Calculated properties

Within r2SCAN+rVV10, a ferroelectric Pca2_1 HfO2(001) film sandwiched between Pt(110) electrodes under short-circuit conditions (8 cation planes thick, fcc Pt strained to fit the film, abrupt single-domain model, polarization counted from cubic fluorite, polarized from bottom to top, with one O moved from the film's outermost layer into the electrode at the top interface, one per 79 Å², neutral cell, planes counted from the interface that the polarization points away from) (remark: not checked against measurements; the electrode is strained by up to 6.2%; an electrode reconstructed; the defect may be spread over several sites) is found to have a defect-induced band shift relative to the Fermi level in cation plane 1 of 0.00 eV, a defect-induced band shift relative to the Fermi level in cation plane 2 of -0.03 eV, a defect-induced band shift relative to the Fermi level in cation plane 3 of -0.07 eV, a defect-induced band shift relative to the Fermi level in cation plane 4 of -0.11 eV, a defect-induced band shift relative to the Fermi level in cation plane 5 of -0.14 eV and a defect-induced band shift relative to the Fermi level in cation plane 6 of -0.17 eV.